Calculated properties

sX-LDA run on (1 0 0) monoclinic hafnium oxide surface (P21/c), t_film = 10.0 Å finished: calculated bandgap energy = 4.82 eV [observed: bulk HfO2 (monoclinic, P21/c): band gap 6.0 eV (approximate)]